First-principles data

[r2SCAN+rVV10//rev-vdW-DF2] reaction Ru(Me-amd)2(CO)2* → Ru(CH3NC(CH3)NCH2)(Me-amd)(CO)2* + H* on Ru(0001) precovered with 15.7 Zn per nm², 1.59 nm² cell, Me-amd: N,N'-dimethylacetamidinate (remark: the same calculation in rev-vdW-DF2 missed its lab check on clean surfaces' barriers): activation barrier from the adsorbed reactant = 1.28 eV, energy of the transition state relative to the gas-phase reactant = 0.51 eV
[rev-vdW-DF2] the reaction CHCHCHCHCH* → CHCHCCHCH* + H* on Rh(100) (remark: this method missed its lab check): activation barrier from the adsorbed reactant = 0.14 eV